## silylated amorphous SiO<sub>2</sub> at coverages of 2.1 nm⁻² for OSi(CH3)3 and 2.1 nm⁻² for OH, band of the umbrella of CH3 bonded to Si (9 modes per cell), lateral cell size 1.5 nm²
r2SCAN+rVV10 results
remark: such values missed their lab check in r2SCAN+rVV10; one small patch, and a learned potential made the glass
harmonic wavenumber (intensity-weighted mean): 1269 cm-1
harmonic wavenumber with D in place of H: 1009 cm-1

## bare silicon (001) surface with a 2×1 reconstruction, gain peak (mostly the As-H stretch of AsH2 bonded to Ge; the lower in wavenumber of 2 such) in the infrared difference spectrum (after less before, reacting groups only, field normal to the surface, 20 cm-1 line width) of the step AsH3(g) → AsH2* + H* (at neighbouring atoms of two dimers in one row (bare Ge and bare Ge)), lateral cell size 2.4 nm²
r2SCAN+rVV10 results
remark: the product may have lower forms
harmonic wavenumber: 2119 cm-1